First-principles data

We ran LDA on ordered TiSi$_{0.5}$Ge$_{0.5}$ [Pmma] and found that its incompressibility is 125 GPa.